Crystal & Case & Theory & Remark & Lower bound on log10(r_uptake on Co(0001) / r_uptake on SiOCH) at 150 °C & log10(uptake rate on Co(0001) / uptake rate on SiOCH) at 150 °C, upper limit \\
\hline
bare Co(0001) versus methylated amorphous SiO2 (a model of SiOCH), with 2.8 Si-CH3 and 1.4 OH per nm² & initial uptake of bis(ethylcyclopentadienyl)ruthenium after the inhibitor ethanol (100 Pa; a layer with a one-molecule gap in each cell wherever it stays), precursor at 10 Pa & transition-state theory on rev-vdW-DF2//r2SCAN+rVV10 (no better than guessing on published processes) & this method missed its lab check on sticking probabilities; first steps on ideal surfaces, not a film's selectivity; one patch of a glass that a learned potential made; the limits are for a further step that takes 1 s or no time; the slab may have a lower form; this approach missed its lab check on selectivity; uptake on Co(0001) is rough; uptake on SiOCH is rough & 3.5 & 6.4 \\